Calculated properties

| Crystal | Space group | Case | Functional | Remark | Result |
|---|---|---|---|---|---|
| blue gold (AuIn2) | - | Ti_In defect, 12.5% Ti | HISS | - | near-Fermi-level density of states (DOS, window half-width ≈ 0.4 eV) 0.373 states/eV per atom; spin polarization around the Fermi energy 16.40 %; net magnetic moment of the simulation cell (spin only) 1.806 μ_B; largest atomic spin magnetic moment 1.487 μ_B |
| Ag3Cu3Sn2 | P4mm, no. 99 | Cd_Sn defect (next to 4 Ag and 8 Cu), 1 in 8 | PBEsol | - | near-Fermi-level density of states (DOS, window half-width ≈ 0.4 eV) 0.266 states/eV per atom |
| rhombohedral barium bismuthate | - | - | rMS-RPBEl | - | near-Fermi-level density of states (DOS, window half-width ≈ 0.4 eV) 0.089 states/eV per atom |
| Nb2Si3C5 | P3m1, no. 156 | Sb_Si defect (site 3 of 3), 16.7% Sb | r2SCAN+D3(BJ)-ATM+SOC | - | near-Fermi-level density of states (DOS, window half-width ≈ 0.4 eV) 0.267 states/eV per atom |
| Sr3Cu2O7 | I4/mmm, no. 139 | Ca_Sr defect (9-fold site), 1 in 12 | rev-vdW-DF2 | - | near-Fermi-level density of states (DOS, window half-width ≈ 0.4 eV) 0.531 states/eV per atom |
| Y3Ir2RhZn3 | P-62m, no. 189 | - | PBEsol | - | near-Fermi-level density of states (DOS, window half-width ≈ 0.4 eV) 0.493 states/eV per atom; Voigt–Reuss–Hill shear modulus 40.26 GPa; VRH-averaged elastic modulus E 108.8 GPa; elastic stiffness constant C11 168.1 GPa; elastic stiffness constant C12 85.57 GPa; elastic stiffness constant C13 109.6 GPa |
| Cu4Ag4Al | Cm, no. 8 | - | SG4 | - | near-Fermi-level density of states (DOS, window half-width ≈ 0.4 eV) 0.313 states/eV per atom |
| Ni5Al3 | Cmmm, no. 65 | - | OFR2 | - | near-Fermi-level density of states (DOS, window half-width ≈ 0.4 eV) 0.459 states/eV per atom |
| MgYAg6 | C2/m, no. 12 | - | PBEsol | - | near-Fermi-level density of states (DOS, window half-width ≈ 0.4 eV) 0.388 states/eV per atom; Voigt–Reuss–Hill shear modulus 27.70 GPa; VRH-averaged elastic modulus E 75.63 GPa; polycrystalline Poisson's ratio ν (Hill average) 0.365 |
| AgCu5P | P4/mmm, no. 123 | Te_P defect, 1 in 4 | HSE06 | - | near-Fermi-level density of states (DOS, window half-width ≈ 0.4 eV) 0.183 states/eV per atom |
| Y6SbP2Se3 | P-1, no. 2 | - | HISS | - | near-Fermi-level density of states (DOS, window half-width ≈ 0.4 eV) 0.262 states/eV per atom |
| TaRh2Ga | P4/mmm, no. 123 | neutral Rh_Ta defect, 32-atom cell | PBEsol | - | near-Fermi-level density of states (DOS, window half-width ≈ 0.4 eV) 0.496 states/eV per atom |
| HfZr4Zn3 | P4/mmm, no. 123 | Nb_Zr defect (next to 4 Hf, 4 Zn and 4 Zr), 1 in 16 | PBEsol | doubtful: it relaxed to a cell whose proportions differ from the given one's by over 8% | near-Fermi-level density of states (DOS, window half-width ≈ 0.4 eV) 0.829 states/eV per atom |
| MnRhPt6 | I4/mmm, no. 139 | - | r2SCAN | - | near-Fermi-level density of states (DOS, window half-width ≈ 0.4 eV) 1.054 states/eV per atom; largest atomic spin magnetic moment 4.248 μ_B |
| Sc4Hf3ZrN8 | R-3m, no. 166 | neutral V_Hf defect, 32-atom cell | HISS | - | near-Fermi-level density of states (DOS, window half-width ≈ 0.4 eV) 0.135 states/eV per atom |
| Ba2MgAu4Si3 | P-4m2 | neutral Si vacancy (4-fold site), 40-atom cell | HLE17 | - | near-Fermi-level density of states (DOS, window half-width ≈ 0.4 eV) 0.440 states/eV per atom |